Computed values

Formula & Space group & Case & Method & Remark & Result \\
\hline
NdHoB2N4 & R32 & (0001) surface & r²SCAN & - & γ_surf 1.46 J/m² \\
Al5Rh3NiO & P-4m2 & - & GGA-PBEsol & the magnetic order is undecided & net spin moment 0.01 μB per atom \\
LuNb3O6 & P63/mcm & - & r²SCAN & - & V/N 12.5 Å^3/atom \\
Al8IrNi8Si2 & R-3m & He at an interstitial site (He(i)) & GGA-PBEsol & - & binding energy for single-He insertion -1.40 eV; excess volume of the cell with one added He atom over the pristine cell 3.4 Å3; M_tot(host cell + one He atom) − M_tot(host cell) 0.00 Bohr magnetons \\
AlNi6Fe & Fm-3m & - & r²SCAN & - & V/N 10.9 Å^3/atom \\
CuHgBeAlTe4 & I-4 & interstitial H & r2SCAN+rVV10, against HSE06's band edges & - & EC − ED 1.16 eV; acceptor level above the VBM 0.70 eV; energy separation between the deepest defect level and the nearest band edge 0.70 eV; ΔE_form(H_i, q = +1) at the VBM 1.19 eV \\
Al3CuO6 & Cm & neutral vacancy on the O sublattice (V(O)) & r²SCAN & - & change in total supercell magnetisation on introducing a vacancy 1.73 Bohr magnetons \\
Cd2GaAlAs2S2 & P21 & (100) surface & r²SCAN & - & IP 5.39 eV \\
MgAuGa & P-62m & - & r²SCAN & - & calculated density 9.11 g/cm3; decomposition energy (negative if stable) -34 meV atom⁻¹; atomisation energy per atom 3.10 eV atom⁻¹; Fermi-level density of states 0.27 per eV per atom \\
ZrMgN2 & Fd-3m & - & r²SCAN & - & V/N 11.5 Å^3/atom \\
TcLiO4 & F-43m & - & HSE06 & - & computed band-gap energy 5.07 eV \\
Gd2Ge2O7 & Fd-3m & - & HSE06 & - & largest local moment 6.82 Bohr magnetons; saturation magnetization 0.00 T; FM stabilisation energy against the most favourable competing order -2 meV per magnetic atom \\
VBO4 & P3121 & - & r2SCAN+U & - & calculated density 2.94 g/cm3; decomposition energy (negative if stable) 7 meV atom⁻¹ \\
TaPbO2N (10-10) & P3_1 & - & r²SCAN & - & γ_surf 0.81 J/m² \\
CoSr2GeO6 & P4/mmm & - & r²SCAN & - & calculated density 6.08 g/cm3; decomposition energy (negative if stable) 105 meV atom⁻¹; atomisation energy per atom 5.10 eV atom⁻¹; Fermi-level density of states 0.27 per eV per atom \\
CuGaGe2P4 & I-4 & interstitial H & r2SCAN+rVV10, against HSE06's band edges & - & EC − ED 0.51 eV; acceptor level above the VBM 0.88 eV; energy separation between the deepest defect level and the nearest band edge 0.51 eV; ΔE_form(H_i, q = +1) at the VBM 1.21 eV \\